DFT results

bare Ru(0001) surface, one impact of a neutral 25 eV F atom, incident along the normal, aimed at a point 0.1 Å from the highest Ru atom, on a line that passes 0.10 Å from Ru at the top and 1.48 Å from Ru 2.0 Å below the top, slab at 0 K, depths below the host's highest atom, negative above it; r2SCAN molecular dynamics (remark: one trajectory, not a mean); projectile depth in the 0.5 fs snapshot: -2.96 Å; projectile depth in the 4.3 fs snapshot: -2.33 Å; projectile depth in the 8 fs snapshot: -1.70 Å; projectile depth in the 12.4 fs snapshot: -1.14 Å; projectile depth in the 14.6 fs snapshot: -1.20 Å; projectile depth in the 20.1 fs snapshot: -1.83 Å
an O vacancy near the interface of amorphous HfO2 on amorphous InGaZnO4, 2.6 Å into the amorphous InGaZnO4 from interface 2, total charge 0, reaction: the O vacancy + H2 → 2 H on its cations; HISS + transition-state theory with a kT/h prefactor (remark: one path at one site in one model; not checked against measurements); log10 of the ZPE-corrected forward rate constant in s⁻¹ at 125 °C: 6.6; log10 of the ZPE-corrected forward rate constant in s⁻¹ at 400 °C: 9.4; log10 k_−1 (k_−1 in s⁻¹, reverse step, ZPE-corrected) at 125 °C: -3.8; log10 k_−1 (k_−1 in s⁻¹, reverse step, ZPE-corrected) at 400 °C: 3.3